Simulation summary

Crystal	Case	Method	Remark	Result
amorphous phase of In-Ga-Zn-O with 1:3:6 cation stoichiometry	O atom (of those within 4 Å) whose 1s level changes most at an O vacancy (charge +2)	LAK with a full core hole on r2SCAN geometries	such values missed their lab check; a learned potential made the glass; some sites aren't minima in HSE06; most sites include a lasting rearrangement of the glass	centre of gravity of the oxygen K-edge absorption spectrum in the range 528–548 eV (broadened by 1 eV, calibrated to the experimental ZnO peak), mean for the 3 sites with 1 Ga and 2 Zn nearest neighbours 538.70 eV; centre of gravity of the oxygen K-edge absorption spectrum in the range 528–548 eV (broadened by 1 eV, calibrated to the experimental ZnO peak), mean for the 6 sites with 1 Ga and 3 Zn nearest neighbours 538.48 eV; centroid of the O K-edge X-ray absorption spectrum between 528 and 548 eV, broadened by 1 eV, aligned to the experimental peak of ZnO and averaged over the 4 sites where O is coordinated by 1 In, 1 Ga and 1 Zn 538.46 eV; centroid of the O K-edge X-ray absorption spectrum between 528 and 548 eV, broadened by 1 eV, aligned to the experimental peak of ZnO and averaged over the 7 sites where O is coordinated by 1 In, 1 Ga and 2 Zn 538.47 eV; centre of gravity of the oxygen K-edge absorption spectrum in the range 528–548 eV (broadened by 1 eV, calibrated to the experimental ZnO peak), mean for the 3 sites with 1 In and 3 Zn nearest neighbours 538.54 eV; O K-edge NEXAFS centroid position (528 to 548 eV, broadened by 1 eV, energy axis calibrated on the experimental ZnO peak, mean of the 3 absorbing sites with a first coordination shell of 4 Zn) 538.46 eV
amorphous In-Ga-Zn oxide (In:Ga:Zn = 2:3:1)	hydroxyl's O at interstitial H (charge +1)	r2SCAN with half a core hole	such values missed their lab check; a learned potential made the glass; some sites aren't minima in HSE06; some sites include a lasting rearrangement of the glass	centre of gravity of the oxygen K-edge absorption spectrum in the range 528–548 eV (broadened by 1 eV, calibrated to the experimental ZnO peak), mean for the 3 sites with 1 In and 2 Ga nearest neighbours 540.66 eV; centroid of the O K-edge X-ray absorption spectrum between 528 and 548 eV, broadened by 1 eV, aligned to the experimental peak of ZnO and averaged over the 4 sites where O is coordinated by 1 In, 1 Ga and 1 Zn 540.10 eV; O K-edge XAS onset shift vs. the same atom without the defect (mean of 34 sites) 2.03 eV; shift of the O K-edge absorption threshold with respect to the same atom in the absence of the defect, minimum across 34 sites 1.33 eV; ΔE_onset (O K-edge XAS, same atom with defect minus without, max over 34 sites) 2.50 eV; spread (1 s.d.) of the X-ray absorption onset shift at the oxygen K edge among 34 sites 0.34 eV
amorphous In-Ga-O with In:Ga = 3:1	O atom (of those within 4 Å) whose 1s level changes most at an O vacancy (charge 0)	LAK with a full core hole on r2SCAN geometries	such values missed their lab check; a learned potential made the glass; some sites may ionize in a larger cell; some sites aren't minima in HSE06; some sites include a lasting rearrangement of the glass	O K-edge NEXAFS centroid position (528 to 548 eV, broadened by 1 eV, energy axis calibrated on the experimental ZnO peak, mean of the 5 absorbing sites with a first coordination shell of 4 In) 537.99 eV; centre of gravity of the oxygen K-edge absorption spectrum in the range 528–548 eV (broadened by 1 eV, calibrated to the experimental ZnO peak), mean for the 3 sites with 1 In and 2 Ga nearest neighbours 538.89 eV; O K-edge XAS onset shift vs. the same atom without the defect (mean of 28 sites) -0.33 eV; shift of the O K-edge absorption threshold with respect to the same atom in the absence of the defect, minimum across 28 sites -0.92 eV; ΔE_onset (O K-edge XAS, same atom with defect minus without, max over 28 sites) 0.64 eV; spread (1 s.d.) of the X-ray absorption onset shift at the oxygen K edge among 28 sites 0.35 eV
non-crystalline Ga2O3	O atom (of those within 4 Å) whose 1s level changes most at an O vacancy (charge +2)	r2SCAN with half a core hole	such values missed their lab check; a learned potential made the glass; some sites aren't minima in HSE06; some sites include a lasting rearrangement of the glass	39-site mean of the normalised first moment M_1/M_0 of the O K-edge XAS (528–548 eV integration window, 1 eV broadening, calibrated against the measured ZnO peak) 539.18 eV; spectral centre of mass of the O K-edge absorption (528 to 548 eV, 1 eV smearing, calibrated using the measured peak of ZnO, minimum among 39 sites) 538.68 eV; highest of 39 site-resolved oxygen K-edge absorption centroids (taken from 528 to 548 eV, spectra broadened by 1 eV and calibrated to the experimental ZnO peak) 539.62 eV; 1σ(E_centroid) for O K-edge XAS over 39 sites 0.24 eV; O K-edge NEXAFS centroid position (528 to 548 eV, broadened by 1 eV, energy axis calibrated on the experimental ZnO peak, mean of the 34 absorbing sites with a first coordination shell of 3 Ga) 539.21 eV; O K-edge NEXAFS centroid position (528 to 548 eV, broadened by 1 eV, energy axis calibrated on the experimental ZnO peak, mean of the 3 absorbing sites with a first coordination shell of 4 Ga) 538.95 eV
amorphous In-Zn-O with In:Zn = 2:1	random O atom, pristine structure	LAK with a full core hole on r2SCAN geometries	such values missed their lab check; a learned potential made the glass	highest of 64 site-resolved oxygen K-edge absorption centroids (taken from 528 to 548 eV, spectra broadened by 1 eV and calibrated to the experimental ZnO peak) 538.92 eV; 1σ(E_centroid) for O K-edge XAS over 64 sites 0.21 eV; centre of gravity of the oxygen K-edge absorption spectrum in the range 528–548 eV (broadened by 1 eV, calibrated to the experimental ZnO peak), mean for the 4 sites with 2 In and 1 Zn nearest neighbours 538.43 eV; centre of gravity of the oxygen K-edge absorption spectrum in the range 528–548 eV (broadened by 1 eV, calibrated to the experimental ZnO peak), mean for the 9 sites with 2 In and 2 Zn nearest neighbours 538.40 eV; O K-edge NEXAFS centroid position (528 to 548 eV, broadened by 1 eV, energy axis calibrated on the experimental ZnO peak, mean of the 10 absorbing sites with a first coordination shell of 3 In) 538.22 eV; centre of gravity of the oxygen K-edge absorption spectrum in the range 528–548 eV (broadened by 1 eV, calibrated to the experimental ZnO peak), mean for the 26 sites with 3 In and 1 Zn nearest neighbours 538.23 eV